Calculated properties

crystal  symmetry  system  method  electronic density of states near the Fermi level (within about 0.2 eV) [states/eV per atom]
V2CO (11-20) surface  R-3m  4.4 Å thick  DFT (PBEsol)  0.840
CsCl-type IrAl (110) surface  -  16.9 Å thick  DFT (PBEsol)  0.243